DFT results

[SevenNet-0 (machine-learned potential)] La3Zn2Cd4 [#12]: volume = 26.0 Å³/atom
[SevenNet-0 (machine-learned potential)] BaCu2FeS4 [#121]: elastic tensor component C44 = 11.66 GPa, Hill-averaged Poisson ratio = 0.379, isotropic aggregate VP = 4.033 km/s, polycrystalline transverse sound velocity = 1.778 km/s, Debye temperature from elastic constants = 215.8 K
[r2SCAN] Mg3Ni2PdGa3 [#174], +2% uniaxial deformation along [11-20]: N(E) within ~0.2 eV of EF = 0.437 states/eV per atom, stress along the uniaxial loading direction (positive for tension) = 2.528 GPa
[TPSSh] SrO2 [Pnma], +1.6% biaxial strain in the (001) plane, other dimensions held: calculated E_gap = 4.01 eV
[r2SCAN] Na2ScFeO4 [P2/m]: calculated E_gap = 1.20 eV
[r2SCAN] K3OsS4 [#139]: theoretical density = 3.391 g/cm^3, average nearest-neighbor distance = 2.631 Å, lattice constant a = 7.676 Å, unit-cell edge length c = 7.244 Å, mean first-shell distance ⟨R⟩ for the K site = 3.351 Å
[SevenNet-0+D3(BJ) (machine-learned potential)] LiTaO2 [P63/mmc]: elastic tensor component C44 = 36.89 GPa, Hill-averaged Poisson ratio = 0.364, isotropic aggregate VP = 5.117 km/s, polycrystalline transverse sound velocity = 2.368 km/s, Debye temperature from elastic constants = 375.6 K
[HSE06] PbFCl-type NdSF: calculated E_gap = 2.08 eV; vs experiment: optical gap = 2.6 eV (tetragonal, PbFCl type, diffuse reflectance)
[r2SCAN] Ta2TiSiC4 [#156], ordering with P3m1 symmetry, 20% of pairs unlike: N(E) within ~0.4 eV of EF = 0.261 states/eV per atom, configurational energy relative to the ordered P3m1 structure containing 40% unlike pairs = -10.59 meV/atom
[MACE-MPA-0 (machine-learned potential)] BaAs [#194]: bulk elastic modulus = 41 GPa
[r2SCAN+rVV10] Sr2CdZnO2S2 [P3m1]: volume = 20.1 Å³/atom
[r2SCAN+rVV10] Pb5ZnSTe5 [#156], same cell size and shape as Hg5ZnSTe5: N(E) within ~0.4 eV of EF = 0.203 states/eV per atom
[GFN1-xTB (tight binding)] InGa6P7 [I-4m2], +2% biaxial strain in the (110) plane: volume = 23.3 Å³/atom
[r2SCAN] Ca7Bi3O2 [#139], +2.4% isotropic strain within the (001) plane: N(E) within ~0.4 eV of EF = 0.432 states/eV per atom, mean in-plane stress (negative in compression) = 1.424 GPa
[vdW-DF2] MgZn4S3Se2 [Imm2] (remark: doubtful: it includes the strain energy of another functional's geometry): formation energy = -0.99 eV per atom
[PET-OMat-S (machine-learned potential)] Ta8Pb [I4/mmm]: lowest zone-center optical phonon frequency (negative if imaginary) = 54.93 cm-1
[TASK] Bi4Ge3O12 [#139], +4.5% uniaxial deformation along [110]: E_onset (α = 10 μm⁻¹) = 4.954 eV, reflectivity R(λ = 589 nm) = 15.19 %, RI at 589 nm = 2.277, extinction coefficient at 589 nm = 0.000, RI at 193 nm = 2.852, extinction coefficient at 193 nm = 1.413; vs experiment: unstrained Bi4Ge3O12 (phase not stated): refractive index = 2.15 (emission peak 480 nm)
[HSE06] Pb4SnSe5 [#166], external pressure of 3 GPa: volume strain εV = -5.120 %
[r2SCAN] Pd2Au3CoIn3 [P-62m], at 5 GPa: volume = 16.8 Å³/atom
[vdW-DF-cx] ZrIr6Al [P4/mmm]: N(E) within ~0.2 eV of EF = 0.867 states/eV per atom
[PBEsol] Ba2CaUO6 [Fm-3m]: harmonic average of the effective mass of holes over crystal directions = 1.776 m_e, G_Hill = 52.04 GPa, polycrystalline Young's modulus (Hill) = 134.1 GPa, elastic tensor component C11 = 191.3 GPa, elastic tensor component C12 = 62.93 GPa
[LDA] Ta2TiMoSi4 [#25]: volume = 14.8 Å³/atom
[r2SCAN0] CuC2N3 [#62], external pressure of 12 GPa: calculated Eg (direct) = 4.336 eV
[TPSS] B3 BeS: harmonic average of the effective mass of holes over crystal directions = 0.470 m_e